Computed values

Q: What does a hydrogen-like model (on r2SCAN+rVV10's band mass) give for the Li interstitial (Liᵢ) in Ag₂HgGeTeSe₃ (No. 8) (remark: a hydrogen-like estimate)?
A: The donor level below the CBM is 0.01 eV and the deepest defect level measured from the nearest band edge is 0.01 eV.

Task: estimate the r2SCAN, against HSE06's band edges result for Sn on Ti's site in β-Al2TiO5 (Cmcm).
Answer: donor level below the CBM 4.19 eV and deepest defect level measured from the nearest band edge 0.56 eV

Task: estimate the a hydrogen-like model (on r2SCAN's band mass) result for La replacing Ba (La_Ba) in BaTa₆O₁₆ (No. 38) (remark: a hydrogen-like estimate).
Answer: donor level below the CBM 0.00 eV and deepest defect level measured from the nearest band edge 0.00 eV

Task: estimate the r2SCAN, against HSE06's band edges result for interstitial Pd in Ag2AlBS4 (I-4).
Answer: donor level below the CBM 2.43 eV and deepest defect level measured from the nearest band edge 0.80 eV

Task: estimate the r2SCAN, against HSE06's band edges result for interstitial As in TaON (C2/m).
Answer: donor level below the CBM 0.54 eV, acceptor ionization energy ΔEA from the valence band edge 2.83 eV and deepest defect level measured from the nearest band edge 1.12 eV

Task: estimate the r2SCAN, against HSE06's band edges result for Fe replacing Si (Fe_Si) in 4H-SiC.
Answer: donor level below the CBM 2.23 eV, depth of the deepest Fe level 1.43 eV and acceptor ionization energy ΔEA from the valence band edge 1.43 eV

Task: estimate the r2SCAN, against HSE06's band edges result for the H interstitial (Hᵢ) in Ruddlesden-Popper Ba₂ZrO₄ (No. 139).
Answer: donor level below the CBM 1.34 eV, deepest defect level measured from the nearest band edge 1.34 eV, acceptor ionization energy ΔEA from the valence band edge 3.26 eV and formation energy of H_i⁺ at the VBM relative to H₂ gas -1.73 eV

Task: estimate the r2SCAN, against HSE06's band edges result for Rh replacing Ge (Rh_Ge) in pyrochlore Y₂Ge₂O₇ (No. 227).
Answer: donor level below the CBM 3.45 eV, acceptor ionization energy ΔEA from the valence band edge 2.61 eV and deepest defect level measured from the nearest band edge 2.58 eV

Task: estimate the r2SCAN, against HSE06's band edges result for Co replacing Si (Co_Si) in monoclinic Cu₂SiS₃.
Answer: donor level below the CBM 1.86 eV, acceptor ionization energy ΔEA from the valence band edge 0.60 eV and deepest defect level measured from the nearest band edge 0.99 eV

Q: What does a hydrogen-like model (on r2SCAN's band mass) give for Sn on In's site in Ba2In2O5 (Ima2) (remark: a hydrogen-like estimate)?
A: The donor level below the CBM is 0.02 eV and the deepest defect level measured from the nearest band edge is 0.02 eV.

Q: What does r2SCAN, against HSE06's band edges give for the As interstitial (Asᵢ) in pyrochlore-type Sc₂Si₂O₇?
A: The donor level below the CBM is 1.25 eV, the acceptor ionization energy ΔEA from the valence band edge is 4.42 eV and the deepest defect level measured from the nearest band edge is 2.58 eV.

Q: What does a hydrogen-like model (on r2SCAN's band mass) give for interstitial H in Cd2OTe (I-42d) (remark: a hydrogen-like estimate)?
A: The donor level below the CBM is 0.01 eV and the deepest defect level measured from the nearest band edge is 0.01 eV.